Simulation summary

According to r2SCAN+D3(BJ)+SOC, LaRhSi (space group P213) has a formation energy of -1.05 eV/atom.

According to HSEsol, the (10-10) surface plane of SrZn2 intermetallic (space group P6_3/mmc) (10.0 Å thick) has a calculated band gap of 0.00 eV.

At the HSE12+SOC level, Y2TaNbN4O2 (space group Pm) shows a volume of 12.9 Å³/atom.

At the DFT (PBEsol) level, a neutral Sr-site vacancy (VSr) (9-fold site) in Sr2LaCoMnO7 (space group I4mm) (supercell of 48 atoms) shows a mean outward shift of the defect site's first shell of neighbours of 0.089 Å and a largest shift of a host atom of 0.129 Å.

At the HISS level, the (110) surface plane of GaAlNP (space group Pmc2_1) (9.1 Å thick) shows an electron affinity of 3.36 eV.

At the HSE06 hybrid DFT level, a neutral native Cr interstitial (Cr_i) in Ta4Cr2C3 (tantalum chromium carbide) (space group P3m1) (supercell of 36 atoms) shows a density of states within about 0.4 eV of the Fermi level of 0.341 states/eV per atom.

At the HSE06 hybrid DFT level, the (010) surface plane of CuBSe2 (space group Pna2_1) (7.3 Å thick) shows a calculated band gap of 2.59 eV.

According to HISS+SOC, the (010) surface plane of LaBiO3 (lanthanum bismuth oxide) (space group P2_1/c) (12.7 Å thick) (remark: doubtful: the cells may differ in a second way, such as a distortion that only some of them made, so their differences needn't come from the stated change) has an ionization potential of 5.69 eV.

According to PET-OMat-S (machine-learned potential), neutral As on the In site (AsIn) (site 3 of 4) in In4Al2N5As (space group Cm) (vs. pure elements, 36 atoms/cell) has a formation energy of 1.67 eV.

According to r2SCAN+rVV10, a neutral Fe-site vacancy (VFe) in Ru2FeAl intermetallic (space group P4/mmm) (vs. pure elements, 32 atoms/cell) has a formation energy of 3.00 eV.

According to r2SCAN meta-GGA, the (100) surface plane of CaNiAsN (space group P4/nmm) (3.7 Å thick) has a surface energy of 1.07 J/m2.

According to MS-B86bl, a neutral Pt vacancy (next to 8 Pt, 2 Ti and 2 Y) in YTiPt6 (space group P4/mmm) (32-atom cell) has a density of states within about 0.4 eV of the Fermi level of 0.460 states/eV per atom.

According to r2SCAN meta-GGA, the (110) surface plane of CaY2Ru intermetallic (space group P4/mmm) (9.6 Å thick) has a surface energy of 0.98 J/m2.

According to PET-OMat-S (machine-learned potential), Sc2RuCo (space group P4/mmm) has an elastic constant C44 of 41.24 GPa, a Poisson's ratio (Hill average) of 0.323, a longitudinal speed of sound in a polycrystal of 5.390 km/s, a transverse speed of sound in a polycrystal of 2.758 km/s and an elastic Debye temperature of 365.7 K.

According to r2SCAN meta-GGA, SrMg2PtIn intermetallic (space group I4mm) has a density of states within about 0.4 eV of the Fermi level of 0.502 states/eV per atom.

At the r2SCAN+rVV10 level, the (010) surface plane of CaMg5Cu2 intermetallic (space group Immm) (4.1 Å thick) shows a surface energy of 0.91 J/m2.

According to r2SCAN meta-GGA, Br substituting for Se (BrSe) in Cd4SSe2Te (space group I-42m) (1/8 substitution) has a calculated widest gap near the Fermi level of 1.072 eV and a calculated gap between filled and empty levels of 0.000 eV.

At the r2SCAN+rVV10 level, Pd substituting for Pt (PdPt) in Pt2NiAl3 intermetallic (space group P-4m2) (1/8 substitution) shows a density of states within about 0.4 eV of the Fermi level of 0.475 states/eV per atom.

At the DFT (PBEsol) level, In substituting for Mg (In_Mg) in MgVO3 (magnesium vanadium oxide) (space group Cmcm) (1/6 substitution) shows a calculated gap between filled and empty levels of 0.000 eV.

According to DFT (PBEsol), NbRuNiAl intermetallic (space group I-4m2) has a volume of 13.8 Å³/atom.

At the HSE06 hybrid DFT level, the (11-20) surface plane of Na2LiCoH6 (sodium lithium cobalt hydride) (space group P-3m1) (7.5 Å thick) shows a distance between the film's outermost nuclei of 7.136 Å and a shortest distance between two atoms of 1.539 Å.

According to r2SCAN meta-GGA, Li substituting for Zn (LiZn) in Y5Zn2Bi intermetallic (space group I4/mcm) (1/8 substitution) has a lattice constant a of 8.162 Å, a lattice constant c of 12.95 Å, a mean distance from the doped site to its 9 nearest neighbours of 3.111 Å and a change in volume per atom of 0.443 %.

At the r2SCAN meta-GGA level, ZnCd5Se3Te2S (space group Pm) shows an electron effective mass of 0.10 m_e.

At the HSE06 hybrid DFT level, the (010) surface plane of InAl2NAs2 (space group Cm) (7.5 Å thick) shows an electron affinity of 3.62 eV.